## rutile TiO2, Pt_Ti center, charge -1, spin 1/2, about D2h symmetry, nucleus: Ti with 6 O at 1.91 to 2.01 Å, 2.95 Å from the atom with the most spin, mean of 2 alike
PBEsol on HSE06 geometries results
remark: hardly checked against measurements for such a metal; much of the isotropic part may be the PAW potential's error; the orbital term is left out, and may be large
isotropic ⁴⁷Ti hyperfine coupling a: 0.83 MHz

## 4H-SiC, Ga_Si–Ti_Si, 4H polytype, charge 0, spin 1/2, on the hexagonal site of Si and the quasi-cubic site of Si, about Cs symmetry, nucleus: Ti with 4 C at 1.97 to 2.01 Å, part of the defect, 3.7 Å from the atom with the most spin
DD-PBE0 on HSE06 geometries results
remark: transition-metal guests' couplings missed their lab check; probably depends on the cell's size
isotropic ⁴⁷Ti hyperfine coupling a: 0.24 MHz
axial ⁴⁷Ti hyperfine coupling b (A∥ = a + 2b): -0.09 MHz